Computed values

compound	space group	theory	total magnetic moment per atom [μB/atom]
LaSnI	C2/m	r²SCAN+rVV10	0.00
HgSO4	Cmcm	r²SCAN+rVV10	0.00
baddeleyite-type NbON	P21/c	DFT-r2SCAN	0.00
PtTh2N2	P-3m1	DFT-r2SCAN	0.00
Ta2MoB6	P6/mmm	DFT-r2SCAN	0.05
La2TeI2	R-3m	r²SCAN+rVV10	0.00
RbIr2B2	I4/mmm	DFT-r2SCAN	0.00
Pd3ThSe4	Pm-3n	DFT-r2SCAN	0.00